Computed values

According to DFT (PBEsol), Cu substituting for Ni at the Σ5 (210)[001] symmetric tilt grain boundary in CsCl-type NiAl (one solute atom per 0.73 nm²) (remark: not checked against measurements) has a lowest segregation energy, referenced to a substitutional site in bulk NiAl (negative values favour segregation) of -0.29 eV.